Sn<sub>3</sub>ZnRh<sub>4</sub>Sr<sub>2</sub> (space group P-4m2), neutral zinc-on-tin antisite defect (4-fold site), 30-atom cell, from the pure elements by WC (remark: doubtful: it includes the strain energy of another functional's geometry) → defect formation energy 0.70 eV
Pt9CuZn2 (space group P4/mmm), neutral Cu-on-Pt antisite (site 1 of 4), 48-atom cell, from the pure elements by PET-OMat-S (machine-learned potential) → defect formation energy 0.02 eV
Nb2CSSe, neutral Nb vacancy (6-fold site) in a sheet, 35-atom cell, from the pure elements by PBEsol → defect formation energy 6.36 eV
Al<sub>6</sub>PAs<sub>5</sub> (space group P-4m2), neutral aluminum self-interstitial, 48-atom cell, from the pure elements by LDA (remark: doubtful: it includes the strain energy of another functional's geometry) → defect formation energy 3.24 eV
Rh<sub>3</sub>Lu<sub>5</sub> (space group P6<sub>3</sub>/mcm), neutral vacancy on the lutetium sublattice (3-fold site), 32-atom cell, Rh-rich by HSE06 (remark: doubtful: it includes the strain energy of another functional's geometry) → defect formation energy 1.10 eV
Cs5Nb2S4Br9 (space group Immm), neutral Nb vacancy, 40-atom cell, from the pure elements by PBEsol → defect formation energy 5.73 eV
ZnMgO<sub>2</sub> (space group Pmc2<sub>1</sub>), neutral vacancy on the magnesium sublattice (site 1 of 2), 32-atom cell, from the pure elements by r2SCAN → defect formation energy 8.82 eV
Ga<sub>2</sub>Se<sub>3</sub> (space group I4<sub>1</sub>md), neutral selenium-on-gallium antisite defect, 40-atom cell, Ga-rich by SOGGA (remark: doubtful: it includes the strain energy of another functional's geometry) → defect formation energy 3.68 eV